{"formula": "SrGe₂P₂", "sg": "R3̄m", "xc": "rev-vdW-DF2", "cell volume per atom [Å^3/atom]": 22.3}
{"formula": "CrSCl", "sg": "P3m1", "case": "at a pressure of 2 GPa", "xc": "DFT-LDA", "cell volume per atom [Å^3/atom]": 17.1}